DFT results

Task: estimate the RPBE on rescaled r2SCAN geometries result for an unsupported 1.28-nm-thick nanosheet with (100) faces, made of orthorhombic NiSi (space group Pnma, No. 62) (20 atomic layers, Si termination top and bottom, bulk-truncated d12(Si–Ni) = 0.87 Å, ordered N adatoms (5.4 nm⁻²) on the top face only) (remark: not checked against measurements; partly reconstructed from the ideal cut).
Answer: E_ads per N atom (vs. ½ N2, negative = exothermic, ZPE excluded) 0.17 eV